Simulation summary

At the r²SCAN on r²SCAN+rVV10 geometries level, the adsorbed product of the step O-BCl2* + NH3 → O-BCl(NH2)* + HCl (earlier: BCl3 binds at O-H and loses Cl as HCl) on α-cristobalite SiO2(101) with 4.9 Q³ silanols/nm² (surface concentration Γ = 0.61 nm⁻²) (remark: the product may have lower forms) shows an adsorbate-induced vacuum level shift relative to the adsorbate-free surface of -0.27 eV.